| formula | system | functional | remark | result |
|---|---|---|---|---|
| free-standing HfO₂ slab (parent phase: cubic Fm-3m, orientation: (111), cation layers: 5) | double-sided H₂O adsorption, 4 per side per 44 Å² cell | r2SCAN+rVV10 | not checked against measurements; the film left that phase as it relaxed, and what it became depends on the search | average nearest-neighbour bond length in cation plane 1 counted inwards from the surface (mean of upper and lower faces) 2.112 Å; average nearest-neighbour bond length in cation plane 2 counted inwards from the surface (mean of upper and lower faces) 2.129 Å; average nearest-neighbour bond length in cation plane 3 counted inwards from the surface (mean of upper and lower faces) 2.131 Å |
| a free-standing (10-10) film of 10 cation layers cut from α (corundum, R-3c) Ga2O3 | indexed on a 5.0 × 5.0 × 13.4 Å cell, with 3 HF taken up on each face per 67 Å² cell | r2SCAN+rVV10 | not checked against measurements | average nearest-neighbour bond length in cation plane 1 counted inwards from the surface (mean of upper and lower faces) 1.920 Å; average nearest-neighbour bond length in cation plane 2 counted inwards from the surface (mean of upper and lower faces) 1.970 Å; average nearest-neighbour bond length in cation plane 3 counted inwards from the surface (mean of upper and lower faces) 1.974 Å; average nearest-neighbour bond length in cation plane 4 counted inwards from the surface (mean of upper and lower faces) 1.984 Å; average nearest-neighbour bond length in cation plane 5 counted inwards from the surface (mean of upper and lower faces) 1.984 Å |
| a free-standing (010) film of 6 cation layers cut from polar orthorhombic (Pca21) Hf0.5Zr0.5O2 | polar axis c, Hf and Zr in alternate planes, with 2 × (O added as a peroxide) on each face per 27 Å² cell | r2SCAN+rVV10 | not checked against measurements | mean cation–anion bond length in cation layer 1 (numbered from the higher-vacuum-level side) 2.111 Å; mean cation–anion bond length in cation layer 2 (numbered from the higher-vacuum-level side) 2.139 Å; mean cation–anion bond length in cation layer 3 (numbered from the higher-vacuum-level side) 2.139 Å; mean cation–anion bond length in cation layer 4 (numbered from the higher-vacuum-level side) 2.134 Å; mean cation–anion bond length in cation layer 5 (numbered from the higher-vacuum-level side) 2.126 Å; mean cation–anion bond length in cation layer 6 (numbered from the higher-vacuum-level side) 2.233 Å |
| a free-standing (100) film of 6 cation layers cut from rutile (P42/mnm) SnO2 | 2×1 cell, with 2 × (O replaced by 2 F) on each face per 30 Å² cell | r2SCAN+rVV10 | not checked against measurements | average nearest-neighbour bond length in cation plane 1 counted inwards from the surface (mean of upper and lower faces) 2.018 Å; average nearest-neighbour bond length in cation plane 2 counted inwards from the surface (mean of upper and lower faces) 2.059 Å; average nearest-neighbour bond length in cation plane 3 counted inwards from the surface (mean of upper and lower faces) 2.060 Å |